Simulation summary

Mg_4 on single-layer MoSe2, prior to any reaction with the substrate by rev-vdW-DF2 (remark: the same calculation in r2SCAN+rVV10 missed its lab check; a larger cell may hold a lower, longer shape) => relative energy of the upright or heaped isomer with respect to the flat-lying isomer 0.18 eV
3C-SiC, vacant C site, spin magnetic moments of 0 and 1 μB in charge states +2 and +1, respectively by DD-r2SCAN (remark: such values missed their lab check) => E_em for electron capture at q = +2 (vertical, if radiative) 0.22 eV, vertical electron photoionization energy of the defect in charge state +1 1.38 eV, vertical luminescence energy for valence-band hole capture, initial defect charge +1 1.22 eV, vertical optical ionization energy, hole to the valence band, initial charge state +2 2.39 eV
the reaction Ti(N(CH3)2)4(g) → Ti(s) + 4 HCN(g) + 2 H2(g) + 4 CH4(g) by CCSD(T) with measured sublimation enthalpies => ΔH_rxn(298 K) 4.97 eV
amorphous Al2O3 with 7.2 OH per nm², surface Al atom (bonded to 5 O, and to N of the adsorbate; 1.8 Å below the adsorbate-free surface's top heavy atom) beside intact adsorbed W(NtBu)2(NMe2)2, coverage 0.45 per nm² by PBEsol ΔSCF on r2SCAN+rVV10 geometries (remark: its lab check passed, but had no case like this; one small patch, and a learned potential made the glass; the surface is metastable, as it has a lower form; at best metastable, as a reacted form is lower) => ΔE_B(Al 2p3/2) relative to the substrate line 0.20 eV
a-InGaO (In:Ga = 2:1), In atom (bonded to 6 O at 2.11 to 2.29 Å), quenched, defect-free, sample ID 3 by r²SCAN (remark: such values missed their lab check, which had only other elements; a learned potential made the glass) => ¹¹⁵In quadrupolar coupling constant C_Q 133 MHz, EFG asymmetry parameter η 0.85
reaction Ru(acac)2(CO)2* → Ru(CH3C(O)CC(CH3)O)(acac)(CO)2* + H* on Al-terminated RuAl(100) precovered with 2.5 CH3 per nm², 1.61 nm² cell, acac: acetylacetonate by optB88-vdW//rev-vdW-DF2 (remark: the same calculation in rev-vdW-DF2 missed its lab check on clean surfaces' barriers; the barrier may be far too high, as the path may not begin at the reactant's lowest pose) => activation barrier relative to the adsorbed reactant 1.61 eV
interstitial hydrogen close to the interface between SiO2 and GaN(1-100), 0.9 Å inside a-SiO2 from interface 2, coordinated by 1 O (q = +1) or 1 Si (q = -1) by HSE (remark: one site in one model; its depth differs with its charge; this method missed its lab check) => ε(+1/-1) − E_VBM, GaN 3.12 eV, (+1/-1) charge transition level below the CBM of GaN 0.09 eV, (+1/-1) charge transition level above the VBM of amorphous SiO2 4.36 eV, E_c − E(+1/-1), amorphous SiO2 3.11 eV
zinc-blende GaP (F-43m), Si atom occupying a Ga lattice site next to H at an interstitial site, C3v-symmetric defect, net charge 0 by HSE06 at r2SCAN's lattice => Si–H bond length at the defect (64-site supercell, single k-point) 1.540 Å
MgO (Fm-3m), Cd on Mg's site, charge +1, spin 1/2, about D2h symmetry, nucleus: Cd with 6 O at 2.14 to 2.22 Å, part of the defect, 2.14 Å from the atom with the most spin by PBEsol on HSE06 geometries => Voronoi spin population of the atom 0.120 electrons
the gas-phase protolysis SiH2I2 + CH3C(O)OH → SiH2IOC(CH3)(O) + HI by CCSD(T)//ωB97X-D3(BJ) => ΔH_rxn at 298 K -12.1 kJ/mol
amorphous InGaZnO_x (In/Ga/Zn molar ratio 2/1/1), O atom (bonded to 3 In; 3.10 Å from the defect) at an O vacancy holding one H (charge -1; as H on metal; the missing O was bonded to 2 In and 1 Ga; nearest metals In at 2.0 Å, In at 2.1 Å, Ga at 2.1 Å, Zn at 2.7 Å and Zn at 3.2 Å) by r²SCAN (remark: such values missed their lab check; a learned potential made the glass; it may ionize in a larger cell; metals trap two of the electrons, and in HSE06 such forms are almost never as stable as charge +1) => ¹⁷O C_Q 5.33 MHz, EFG asymmetry parameter η 0.05
GaAs(110) (clean surface), etch step *AsH + HF(g) → F (on 1 Ga) + *AsH-H (HF splitting its H-F bond; once the site has reacted with 1 HF), 1.35 nm² slab model by rev-vdW-DF2//r2SCAN+rVV10 (remark: not checked against measurements; other bonds change too) => ΔE of the same dissociation, separated reactants to lowest-energy product found, bonding not necessarily as in the equation -0.17 eV
amorphous In-Ga-Zn oxide (In:Ga:Zn = 2:3:1), O atom (neighbours Ga at 1.94 Å (which has 6 O), Ga at 1.97 Å (5 O), In at 2.06 Å (5 O); 2.81 Å from the defect) at an O vacancy (charge 0; the missing O was bonded to 2 In and 1 Ga; nearest metals In at 2.2 Å, In at 2.3 Å, Ga at 2.9 Å, In at 3.0 Å and Zn at 3.4 Å), 1 eV broadening, energy scale calibrated to ZnO's measured peak by r2SCAN with half a core hole (remark: not checked against measurements; a learned potential made the glass; it may ionize in a larger cell) => O K-edge XANES peak height (absolute cross section, peak 1 of 3) 0.61 Mb, O K-edge XAS peak cross-section (peak 2 of 3) 1.05 Mb, O K-edge NEXAFS cross section at the 3rd of 3 maxima 1.05 Mb
fluorinated monoclinic HfO2(-111) surface (18.3 F/nm²), Si atom (bonded to 3 H and Si; 2.2 Å above the adsorbate-free surface's top heavy atom) of intact adsorbed Si2H6, at a coverage of 0.76/nm² by PBEsol ΔSCF on r2SCAN+rVV10 geometries (remark: its lab check passed, but had no case like this; the surface is metastable, as it has a lower form) => binding energy E_b of the silicon 2p3/2 level with respect to the vacuum level of the surface without adsorbates (calibrated to one measured line) 106.33 eV
wurtzite-type AlN with gallium substituted on 8.33% and lanthanum on 8.33% of the cation sites, stress-free, one Al40Ga4La4N48 SQS, homogeneous ferroelectric reversal along the path through the layered-hexagonal nonpolar reference by r²SCAN (remark: the same calculation in r2SCAN+rVV10 missed its lab check; real films switch at far lower fields) => forward intrinsic coercive field (maximum-slope estimate from the switching path) 34.8 MV/cm, E_c,int from the path's maximum slope, backward direction 34.2 MV/cm
P vacancy with added H near the interface of Al2O3 on In-terminated InP(001), interface 1 (cation-terminated upper (001) face of InP under Al2O3), 2.0 Å into InP by r²SCAN (remark: one site in one model; includes a wider rearrangement of the stack; the passivant doesn't stay bonded at the defect; its depth differs with its charge; not checked against measurements) => energy released on binding a free H atom when E_F lies at the top of the InP valence band 2.51 eV
single Zn atom adsorbed on Mo(100) by transition-state theory on PBEsol (remark: the same calculation in r2SCAN+rVV10 missed its lab check on barriers) => hopping rate per path in the second easiest direction at 25 °C 0.00012 s⁻¹, hopping rate per path in the second easiest direction at 100 °C 0.27 s⁻¹, hopping rate per path in the second easiest direction at 250 °C 1800 s⁻¹, hopping rate per path in the second easiest direction at 400 °C 240000 s⁻¹
rutile TiO2, Al atom occupying a Ti lattice site next to a F atom occupying an O lattice site, charge -1, spin 1/2, about C1 symmetry, nucleus: Al with 5 O at 1.87 to 1.95 Å and 1 F at 1.91 Å, part of the defect, 3.48 Å from the atom with the most spin by HSE (remark: the isotropic part lacks core polarization) => isotropic ²⁷Al HFCC 0.10 MHz, axial part b of the aluminum-27 hyperfine interaction (A∥ = A_iso + 2b) 0.36 MHz
monoclinic ZrO2 (P21/c), Al on Zr's site next to Al on Zr's site, charge -1, spin 1/2, about C1 symmetry, nucleus: Zr with 7 O at 2.09 to 2.25 Å, 4.0 Å from the atom with the most spin by PBEsol on HSE06 geometries (remark: this charge is never the stable one; the isotropic part lacks core polarization) => Zr-91 spin-dipolar hyperfine constant A_dip (A∥ = A_iso + 2A_dip) -0.91 MHz
ordered Hf0.5Zr0.5O2 (Pc), Al atom occupying a Zr lattice site next to a La atom occupying a Hf lattice site, polar orthorhombic phase, Hf and Zr in alternate (001) planes, charge -1, spin 1/2, about C1 symmetry, nucleus: Zr with 7 O at 2.02 to 2.36 Å, 3.66 Å from the atom with the most spin by DD-PBE0 on HSE06 geometries (remark: this charge is never the stable one) => C_Q(⁹¹Zr) -28.6 MHz, Voronoi spin population of the atom -0.001 electrons
the reaction SiFCH3* → SiCH3* + F* on Pt(111) by r2SCAN+rVV10//rev-vdW-DF2 (remark: the same calculation in rev-vdW-DF2 missed its lab check; the top lies below the separated reactants or products) => activation barrier relative to the adsorbed reactant 1.42 eV
CaF2 (Fm-3m), Au atom occupying a Ca lattice site by r2SCAN with HSE06 band edges (remark: spin-orbit coupling matters here, and is left out; less sure for a partly filled d or f shell; a charge may not be stable; an unsure finite-size correction; the carriers may be the host's own; the host's gap may be too narrow; this method missed its lab check) => (3+/2+) level relative to the valence band maximum 0.15 eV, (3+/2+) level's depth below the conduction band minimum 9.30 eV
ordered Ga0.5Al0.5Sb (P-4m2), N atom occupying a Sb lattice site, alloy with an ordered atomic arrangement by G₀W₀@r2SCAN + r2SCAN+rVV10 relaxation energies (remark: spin-orbit coupling matters here, and is left out; a charge may not be stable; not converged with the cell's size; not checked against measurements) => (0/-) level relative to the valence band maximum 1.13 eV, (-/2-) level relative to the valence band maximum 1.10 eV
YAG (Y3Al5O12), K at an interstitial site by r²SCAN (remark: a lower state may be missing) => unpaired electron count at charge +1 0.0, unpaired electron count at charge 0 1
TiSi2 (Fddd), unsupported (111) film with a thickness of 0.87 nm, made, axes labelled so that a is shortest and c longest, 14-layer slab, both surfaces Si-terminated, cut plane 0.28 Å above the next Si layer, 4.4 O atoms/nm² in an ordered overlayer on the upper surface, T = 300 K, transport along [1-10] by PBEsol on rescaled r2SCAN geometries (remark: not checked against measurements; partly reconstructed from the ideal cut; for the clean film: partly reconstructed from the ideal cut) => fraction of the adsorbate-free film's ballistic conductance along the same lattice direction 0.840
amorphous Si2N2O with 1.7 NH2, 3.4 OH and 3.4 NH per nm², etch step (*NH)2(*O)SiF + HF(g) → (*NH)(*O)SiF2 + *NH2 (HF breaking the Si-N back bond, with a neighbouring group of the surface as the proton's relay), at a site where one Si atom starts bonded to F at 1.59, O at 1.64, N at 1.69, N at 1.71 Å, 1.18 nm² cell by transition-state theory on RPBE//r2SCAN+rVV10 (remark: r2SCAN+rVV10 missed its lab check on barriers; its edge-sharing tetrahedra may be unusually reactive; one patch of a glass that a learned potential made; one site of one small amorphous model; the surface is metastable, as it has a lower form) => log10 of the reaction rate per free site (s⁻¹) from the gas at 1 Torr and 250 °C -8.2, log10 of the reaction rate per free site (s⁻¹) from the gas at 1 Torr and 600 °C -4.1, log10 of the surface reaction rate constant in s⁻¹ at 25 °C, from the adsorbed state -14.5, log10 of the surface reaction rate constant in s⁻¹ at 250 °C, from the adsorbed state -2.9, log10 of the surface reaction rate constant in s⁻¹ at 600 °C, from the adsorbed state 3.2
amorphous In-Zn oxide (In:Zn = 1:1), H atom (neighbours Zn at 1.62 Å (which has 3 O), In at 2.12 Å (5 O), Zn at 2.21 Å (4 O); nearest O at 2.63 and 2.70 Å) at an O vacancy holding two H (charge 0; as two H on metals; the missing O was bonded to 2 In and 2 Zn; nearest metals Zn at 2.0 Å, In at 2.1 Å, Zn at 2.5 Å, In at 2.7 Å and In at 3.4 Å) by HSE06 on r2SCAN geometries (remark: such values missed their lab check, which had only other elements; a learned potential made the glass; the structure isn't a minimum in HSE06) => electric quadrupole coupling constant C_Q of the ²H nucleus 0.057 MHz, EFG asymmetry parameter η 0.12
HfS2 (P-3m1) with N replacing 5.56% of the S atoms, i.e. 1.7×10²¹ N atoms per cm³, bulk layered compound, periodic impurities in the neutral charge state, lattice vectors from r2SCAN+rVV10 before doping, SOC off by r2SCAN on r2SCAN+rVV10 geometries (remark: not checked against measurements) => Fermi level position below the valence band maximum 0.226 eV, ε_c − ε_F 1.878 eV
a-InZnO (In:Zn = 5:1), In atom (bonded to 5 O at 2.14 to 2.29 Å), quenched, defect-free, sample ID 4 by HSE06 on r2SCAN geometries (remark: such values missed their lab check, which had only other elements; a learned potential made the glass) => ¹¹⁵In quadrupolar coupling constant C_Q 145 MHz
BN in the cubic F-43m structure with 3.12% of the B atoms replaced by Ge (2.7×10²¹ cm⁻³), periodic dopants in the neutral charge state, lattice vectors of the r2SCAN-relaxed undoped host, spin-orbit effects omitted by TASK on r2SCAN geometries (remark: not checked against measurements) => ε_F − ε_c for the undoped host with a jellium background at matched electron concentration 0.790 eV
α-cristobalite SiO2(101) slab with a surface concentration of 4.9 F atoms per nm², etch step (*O)SiF3 + F(g) → *O• + SiF4(g) (F• breaking the last Si-O back bond, from the Si side; once the site has reacted with 2 HF), A = 1.63 nm² per surface cell by transition-state theory on RPBE//r2SCAN+rVV10 (remark: r2SCAN+rVV10 missed its lab check on barriers; a barrierless path may exist; semilocal DFT tends to lower or remove radicals' barriers) => log10 of the reaction rate per free site (s⁻¹) from the gas at 1 Torr and 25 °C 2.8, log10 of the reaction rate per free site (s⁻¹) from the gas at 1 Torr and 250 °C 3.4, log10 of the reaction rate per free site (s⁻¹) from the gas at 1 Torr and 600 °C 3.7
Si(111), with one OH on each top Si atom, reaction O-H* + SiH3(NiPr2) → O-SiH3* + HNiPr2 (first ligand exchange), 1.15 nm² cell by HSE06-D3(BJ)//r2SCAN+rVV10 (remark: r2SCAN+rVV10 missed its lab check on barriers) => transition-state energy above the adsorbed reactants 0.39 eV, ΔE_TS (vs. separated reactants) -0.17 eV, reverse barrier from the adsorbed products 0.96 eV, overall kinetic barrier (largest E_later − E_earlier over all pairs of states, counting desorption) 0.39 eV